Computed values

compound & case & theory & remark & work function difference (coated minus uncoated) [eV] \\
\hline
bare Cu(100) & ordered monolayer of the thiol C8H18S (R-SH → RS* + ½ H2, R = octyl), 4.51 molecules per nm², 2 per cell & optB88-vdW on rev-vdW-DF2 geometries & this kind of calculation missed its lab check; without the metal adatoms that real thiolates bind; such changes were mostly too negative; noisy by about 0.05 eV & -1.85 \\